Calculated properties

ordered Hg₀.₇₅Zn₀.₂₅Se₀.₅Te₀.₂₅S₀.₂₅ (#6), (001)-plane biaxial strain: +2%; DFT (PBEsol); longest distance from Te to its first shell of neighbours 2.773 Å; strain normal to the (001) plane -1.788 %